Computed values

At the SevenNet-0 (machine-learned potential) level, cubic TaNbW2 (Fm-3m) shows a lowest optical phonon at the zone centre (negative if imaginary) of 25.34 cm⁻¹. According to DFT-r2SCAN, Rh3Ag2Sb (P-3m1) has a lowest optical phonon at the zone centre (negative if imaginary) of 78.61 cm⁻¹. According to PET-OMat-S (machine-learned potential), hexagonal CsCuTe (P-6m2) has a lowest optical phonon at the zone centre (negative if imaginary) of 54.19 cm⁻¹. At the DFT-HSE06 level, trigonal SrMgPt2Si2 (P-3m1) shows a lowest optical phonon at the zone centre (negative if imaginary) of 74.66 cm⁻¹. According to DFT-PBEsol, monoclinic Cs2BaCaZnSe4 (Cm) (biaxial ε∥ = +1%, (010) plane) has a lowest optical phonon at the zone centre (negative if imaginary) of 26.07 cm⁻¹, a mean electronic relative permittivity of 4.626 and a long-wavelength refractive index (mean over directions) of 2.151. At the PET-OMat-S (machine-learned potential) level, orthorhombic ScTi3 (Cmcm) shows a lowest optical phonon at the zone centre (negative if imaginary) of 116.3 cm⁻¹. At the DFT-HSE06 level, trigonal Hf2NbC3 (P-3m1) (under uniaxial strain of -0.8% in the [0001] direction) shows a lowest optical phonon at the zone centre (negative if imaginary) of 122.5 cm⁻¹. At the r2SCAN+rVV10 level, hexagonal SnS (P6_3mc) (lattice parameters set to SnSe values) shows a lowest optical phonon at the zone centre (negative if imaginary) of 15.39 cm⁻¹. According to MACE-MPA-0 (machine-learned potential), monoclinic BaMg2Zn2 (C2/m) has a lowest optical phonon at the zone centre (negative if imaginary) of 64.86 cm⁻¹. According to DFT-HSE06, InGa3AlAs2Sb3 (Cm) has a lowest optical phonon at the zone centre (negative if imaginary) of 44.23 cm⁻¹. According to DFT (LDA), trigonal LiIrTe2 (P-3m1) (shear strain of +2.25% between the [11-20] and [1-100] directions) has a lowest optical phonon at the zone centre (negative if imaginary) of 147.8 cm⁻¹. According to PET-OMat-S (machine-learned potential), tetragonal BaAuZn2Si (I4mm) has a lowest optical phonon at the zone centre (negative if imaginary) of 80.69 cm⁻¹. According to DFT-PBEsol, rhombohedral InGa4N2As3 (R3m) has a lowest optical phonon at the zone centre (negative if imaginary) of 39.93 cm⁻¹. According to DFT-r2SCAN, tetragonal Cd3Pt4Ag (I4/mmm) has a lowest optical phonon at the zone centre (negative if imaginary) of 69.18 cm⁻¹. At the DFT-PBEsol level, GaO (Imm2) shows a lowest optical phonon at the zone centre (negative if imaginary) of 138.6 cm⁻¹, a mean electronic relative permittivity of 4.570 and a long-wavelength refractive index (mean over directions) of 2.138. At the DFT-HSE06 level, ZrRuFeSi (F-43m) shows a lowest optical phonon at the zone centre (negative if imaginary) of 247.5 cm⁻¹.